{"compound": "tetragonal Sr2Ir2GaSi", "space_group": "P4mm", "method": "PET-OMAD-S (machine-learned potential)", "formation energy [eV/atom]": -0.63}
{"compound": "monoclinic InGa4AlNSb5", "space_group": "Cm", "method": "DFT (PBEsol)", "formation energy [eV/atom]": -0.02}
{"compound": "tetragonal SrFeRhP2", "space_group": "I-4m2", "method": "DFT (PBEsol)", "formation energy [eV/atom]": -0.95}
{"compound": "monoclinic AlGaTe3", "space_group": "P21/m", "method": "r²SCAN+rVV10", "formation energy [eV/atom]": -0.35}
{"compound": "tetragonal BeAg2GeS4", "space_group": "I-4", "method": "PET-OMAD-S (machine-learned potential)", "formation energy [eV/atom]": -0.46}
{"compound": "V2Cu3Pd3", "space_group": "C222", "method": "DFT (r2SCAN)", "remark": "not the ground state", "formation energy [eV/atom]": -0.13}
{"compound": "IrAgCu2", "space_group": "Pmm2", "method": "DFT (r2SCAN)", "formation energy [eV/atom]": 0.27}
{"compound": "HfTi2GaB", "space_group": "P4/mmm", "method": "AM05", "formation energy [eV/atom]": -0.40}
{"compound": "CdIn4P4Se", "space_group": "R3m", "method": "r²SCAN+D3(BJ)-ATM", "formation energy [eV/atom]": -0.43}
{"compound": "RaIn2H6", "space_group": "R3m", "method": "DFT (PBEsol)", "formation energy [eV/atom]": 0.09}
{"compound": "Y2S", "space_group": "P4/nmm", "method": "DFT-LDA", "formation energy [eV/atom]": -1.49}
{"compound": "tetragonal Ag2CuVTe4", "space_group": "P-42m", "method": "PET-OMAD-S (machine-learned potential)", "formation energy [eV/atom]": -0.11}